Simulation summary

r²SCAN run on Zr2Pd2Zn3 (C2/m) finished: ρλ along the worst axis = 19.0 ×10⁻¹⁶ Ω m²
r²SCAN run on Y6GaSn2 (P-62m) finished: ρλ along the worst axis = 82.7 ×10⁻¹⁶ Ω m², spin polarisation of the current = 69 %
r²SCAN+rVV10 run on Sc5SbTe4 (Immm) finished: ρλ along the worst axis = 15.8 ×10⁻¹⁶ Ω m²
r²SCAN run on MnNi9Sb2 (P4/mmm) finished: ρλ along the worst axis = 34.3 ×10⁻¹⁶ Ω m², spin polarisation of the current = 54 %